* Si(110) surface with all other surface sites capped by H, reaction NH3(g) → NH2* + H* (dissociative adsorption) at two bonded surface atoms (bare Si and bare Si), A = 1.25 nm² per surface cell: transition-state theory on HSE06-D3(BJ)//r²SCAN+rVV10 with a CCSD(T) cluster correction (remark: r2SCAN+rVV10 missed its lab check on barriers) log10 of the rate constant of crossing the barrier in s⁻¹ (from the adsorbed state, 800 °C) 8.0, log10 of the rate constant of crossing the barrier in s⁻¹ (from the adsorbed state, 1000 °C) 8.8